Simulation summary

A (11-20) slab of VLiOS (R3m) (5.9 Å thick film) was studied in PBEsol (remark: doubtful: the cells may differ in a second way, such as a distortion that only some of them made, so their differences needn't come from the stated change), where its EA equals 3.5 eV. A (11-20) slab of rhombohedral AlLaO3 (8.0 Å thick film) was studied in r2SCAN+D4, where its EA equals 2.1 eV. A (100) slab of Ag2GeO3 (Pmmn) (6.1 Å thick film) was studied in PBEsol, where its EA equals 5.3 eV. Within r2SCAN+D3(BJ), the (10-10) surface of H4NF (P63mc) (7.5 Å film) is found to have an EA of 0.7 eV. Within PBE0, a (010) slab of Al2ScInO6 (P21/c) (5.1 Å thick film) is found to have an EA of 3.1 eV. Within LDA, a sheet of CdCl2-type CdBr2 (R-3m) (1 layer) is found to have an EA of 4.0 eV. Within PBE+D3, a sheet of GaTeCl (Pnnm) (2 layers) is found to have an EA of 4.2 eV. The (110) surface of zinc-blende CdSe (F-43m) (6.6 Å film) was studied in LAK, where its EA equals 4.1 eV. Experiment gives CdSe (P63mc) an electron affinity of 4.95 eV (approximate value). The (0001) surface of hexagonal Na3Sb (P63/mmc) (9.5 Å film) was studied in PBE, where its EA equals 2.2 eV. In experiments on Na3Sb (hexagonal, P63/mmc), the electron affinity is 2.5 eV (n-type photocathode). A (110) slab of MgO (Fm-3m) (4.5 Å thick film) was studied in LAK, where its EA equals 3.0 eV. Experimentally, MgO (Fm-3m) has an electron affinity of 0.85 eV. A (11-20) slab of ZnMgO2 (R3m) (6.5 Å thick film) was studied in PBE, where its EA equals 3.7 eV. Within HSE06@PBE, a (100) slab of Cd3SSeTe (Imm2) (8.9 Å thick film) is found to have an EA of 4.1 eV. Within LDA, a nanosheet of WAsBr (at an in-plane biaxial strain of +2%) (remark: doubtful) is found to have an EA of 5.3 eV. Within optB86b-vdW, Ge substituting for B in a sheet of BP (1 in 16) (remark: doubtful) is found to have an EA of 5.1 eV. A nanosheet of PtHfS2Se2 (Pm) (thickness of 2 layers) was studied in optB88-vdW (remark: doubtful), where its EA equals 5.7 eV. Within optB88-vdW, a (11-20) slab of In2PAs (P3m1) (6.3 Å thick film) is found to have an EA of 4.2 eV.